{"compound": "PtCoPd6", "space_group": "R-3m", "method": "EAM (force field)", "elastic stiffness coefficient c11 [GPa]": 219.7, "elastic stiffness coefficient c12 [GPa]": 132.0, "elastic stiffness coefficient c13 [GPa]": 99.21, "elastic stiffness coefficient c33 [GPa]": 249.4, "elastic stiffness coefficient c44 [GPa]": 12.07}
{"compound": "Na2TlBC2", "space_group": "No. 187", "method": "PET-MAD-S 1.6 (machine-learned potential)", "elastic stiffness coefficient c11 [GPa]": 9.29, "elastic stiffness coefficient c12 [GPa]": 333.4, "elastic stiffness coefficient c13 [GPa]": 9.06, "elastic stiffness coefficient c33 [GPa]": 83.32, "elastic stiffness coefficient c44 [GPa]": 18.99}
{"compound": "ZnPbSSe", "space_group": "No. 160", "method": "PET-MAD-S 1.6 (machine-learned potential)", "elastic stiffness coefficient c11 [GPa]": 74.55, "elastic stiffness coefficient c12 [GPa]": 43.63, "elastic stiffness coefficient c13 [GPa]": 5.00, "elastic stiffness coefficient c33 [GPa]": 17.72, "elastic stiffness coefficient c44 [GPa]": -2.46}
{"compound": "Al2ZnSnO6", "space_group": "No. 187", "method": "rigid-ion Morse (force field)", "elastic stiffness coefficient c11 [GPa]": -312.8, "elastic stiffness coefficient c12 [GPa]": 855.7, "elastic stiffness coefficient c13 [GPa]": 104.4, "elastic stiffness coefficient c33 [GPa]": 286.5, "elastic stiffness coefficient c44 [GPa]": 36.20}
{"compound": "Sc2InGaS6", "space_group": "No. 164", "method": "SevenNet-l3i5 (machine-learned potential)", "elastic stiffness coefficient c11 [GPa]": 85.93, "elastic stiffness coefficient c12 [GPa]": 91.14, "elastic stiffness coefficient c13 [GPa]": 34.11, "elastic stiffness coefficient c33 [GPa]": 121.6, "elastic stiffness coefficient c44 [GPa]": 26.83}
{"compound": "IrNiSi", "space_group": "No. 216", "method": "DFT-r2SCAN", "remark": "doubtful: the cell is unstable against strain in DFT", "elastic stiffness coefficient c11 [GPa]": 222.1, "elastic stiffness coefficient c12 [GPa]": 216.6, "elastic stiffness coefficient c44 [GPa]": -33.76}
{"compound": "Cu2Pt3", "space_group": "No. 164", "method": "SevenNet-0 (machine-learned potential)", "elastic stiffness coefficient c11 [GPa]": 186.0, "elastic stiffness coefficient c12 [GPa]": 181.5, "elastic stiffness coefficient c13 [GPa]": 133.0, "elastic stiffness coefficient c33 [GPa]": 253.7, "elastic stiffness coefficient c44 [GPa]": 15.47}
{"compound": "AuLi4", "space_group": "No. 166", "method": "PET-OMAD-S (machine-learned potential)", "elastic stiffness coefficient c11 [GPa]": 40.14, "elastic stiffness coefficient c12 [GPa]": 32.19, "elastic stiffness coefficient c13 [GPa]": 11.24, "elastic stiffness coefficient c33 [GPa]": 47.35, "elastic stiffness coefficient c44 [GPa]": 2.16}
{"compound": "Sn2CGe", "space_group": "R3m", "method": "SevenNet-l3i5 (machine-learned potential)", "elastic stiffness coefficient c11 [GPa]": 136.3, "elastic stiffness coefficient c12 [GPa]": 64.51, "elastic stiffness coefficient c13 [GPa]": 16.96, "elastic stiffness coefficient c33 [GPa]": 40.75, "elastic stiffness coefficient c44 [GPa]": -3.71}
{"compound": "Hg2PI", "space_group": "No. 160", "method": "SevenNet-l3i5 (machine-learned potential)", "remark": "doubtful: it relaxed to a cell whose proportions differ from the given one's by over 8%", "elastic stiffness coefficient c11 [GPa]": 50.92, "elastic stiffness coefficient c12 [GPa]": 24.62, "elastic stiffness coefficient c13 [GPa]": 2.02, "elastic stiffness coefficient c33 [GPa]": 3.75, "elastic stiffness coefficient c44 [GPa]": -0.04}
{"compound": "Ti", "space_group": "Im-3m", "method": "DFT-PBEsol", "remark": "doubtful: the cell is unstable against strain in DFT", "elastic stiffness coefficient c11 [GPa]": 100.9, "elastic stiffness coefficient c12 [GPa]": 119.2, "elastic stiffness coefficient c44 [GPa]": 39.49}
{"compound": "Hf2W2AlC3", "space_group": "No. 164", "method": "SevenNet-l3i5 (machine-learned potential)", "elastic stiffness coefficient c11 [GPa]": 256.9, "elastic stiffness coefficient c12 [GPa]": 117.0, "elastic stiffness coefficient c13 [GPa]": 117.8, "elastic stiffness coefficient c33 [GPa]": 210.7, "elastic stiffness coefficient c44 [GPa]": -6.22}
{"compound": "Ni4PdCuSn2", "space_group": "No. 166", "method": "PET-OMat-S (machine-learned potential)", "elastic stiffness coefficient c11 [GPa]": 240.5, "elastic stiffness coefficient c12 [GPa]": 126.9, "elastic stiffness coefficient c13 [GPa]": 92.94, "elastic stiffness coefficient c33 [GPa]": 265.3, "elastic stiffness coefficient c44 [GPa]": 25.10}
{"compound": "NiPtS2", "space_group": "No. 164", "method": "MACE-MPA-0 (machine-learned potential)", "elastic stiffness coefficient c11 [GPa]": 104.5, "elastic stiffness coefficient c12 [GPa]": 144.1, "elastic stiffness coefficient c13 [GPa]": 95.72, "elastic stiffness coefficient c33 [GPa]": 218.9, "elastic stiffness coefficient c44 [GPa]": -26.72}
{"compound": "CuInSe2", "space_group": "No. 194", "method": "SevenNet-0 (machine-learned potential)", "elastic stiffness coefficient c11 [GPa]": 39.08, "elastic stiffness coefficient c12 [GPa]": 25.20, "elastic stiffness coefficient c13 [GPa]": 33.69, "elastic stiffness coefficient c33 [GPa]": 160.2, "elastic stiffness coefficient c44 [GPa]": -3.43}
{"compound": "Nb", "space_group": "Fm-3m", "method": "DFT (LDA)", "remark": "doubtful: the cell is unstable against strain in DFT", "elastic stiffness coefficient c11 [GPa]": -27.66, "elastic stiffness coefficient c12 [GPa]": 288.0, "elastic stiffness coefficient c44 [GPa]": -76.63}